Simulation summary

Formula; System; Functional; Remark; Minimum Ta–Mo separation [Å]; net atomic charge of the Ta solute from Bader analysis [e]; Expansion normal to the boundary relative to the clean boundary [Å]
Ta at the Σ3 (111)[1-10] symmetric tilt grain boundary in bcc Mo; substituting for Mo, 5.82 solute atoms per nm²; DFT-r2SCAN; the solute's site lies off the boundary plane; 2.68; 0.64; 0.07